With r2SCAN, we obtain for ZrRhIn2 intermetallic [I4/mmm] an imaginary dielectric function ε_2 (interband only) at 3 eV of 18 and an imaginary dielectric function ε_2 (interband only) at 5 eV of 9.2.
Calculations on YAu4Sn2 intermetallic [R-3m] with r2SCAN yield a Bader partial charge averaged over Y sites of 1.82 e, a Bader partial charge averaged over Au sites of -0.75 e and a Bader partial charge averaged over Sn sites of 0.60 e.
With r2SCAN+rVV10, we obtain for the tin antimonide Sn2Sb [I4/mmm] an electron occupation of the 5p subshell per antimony atom of 3.2 and a centre of gravity of the occupied Sb 5p states with respect to the Fermi energy of -3.13 eV.
With r2SCAN+U+rVV10, we obtain for Cs2NaMoBr6 [Fm-3m] a mean-field ordering temperature of 5.0 K, a Θ_CW of -15 K, a spin-wave bandwidth of 1.7 meV and a speed of the fastest magnons of 1.4 km/s.